Simulation summary

An In atom (bonded to 5 O; to 6 O without the defect; 2.44 Å from the defect) at an O vacancy (charge 0; the missing O was bonded to 4 In; nearest metals In at 2.2 Å, In at 2.2 Å, In at 2.4 Å, In at 2.4 Å and In at 3.1 Å) in amorphous In-Ga-Zn-O (In:Ga:Zn = 4:2:3) was studied in HSE06 on r²SCAN geometries (remark: such values missed their lab check, which had only other elements; a learned potential made the glass), where its ¹¹⁵In nuclear quadrupole coupling constant (C_Q) equals 393 MHz. the reaction RhCp(CO)2* + H* → Rh(CO)2* + CpH* on Si-terminated MnP-type RhSi(011) (axes b < a < c) was studied in r²SCAN+rVV10//rev-vdW-DF2 (remark: the same calculation in rev-vdW-DF2 missed its lab check; the path may rise further; a lower path, on which other bonds change too, may exist; only an estimate, as no saddle converged), where its reaction barrier referenced to the separately adsorbed reactants equals 1.06 eV. Within HSE06 on r²SCAN geometries, SnO2 (P42/mnm) with a substitutional fluorine concentration of 1.7×10²¹ cm⁻³ (3.12% of the oxygen positions) (periodic array of neutral dopants, at the undoped r2SCAN lattice, no spin-orbit coupling) (remark: this method missed its lab check) is found to have an optical band gap widening of the undoped host with the same number of electrons in the rigid-band model of 1.856 eV, an optical effective mass m*_opt from rigidly filling the undoped host's conduction band with as many electrons of 0.430 m_0 and a bare plasma energy for the same number of electrons in the rigid bands of the undoped host of 2.35 eV. Within r²SCAN, orthorhombic (oIII, Pca2_1) HfO2 with 3.12% of its oxygen sites left vacant without charge compensation ((111) film at -2% biaxial strain, Hf32O62 cell, uniform polarization reversal with the polar and spacer layers swapping roles) (remark: the same calculation in r2SCAN+rVV10 missed its lab check; real films switch at far lower fields) is found to have an ideal coercive field from the steepest point of the switching energy profile, forward of 14.2 MV/cm and an intrinsic E_c from the steepest slope of the path (backward) of 10.8 MV/cm.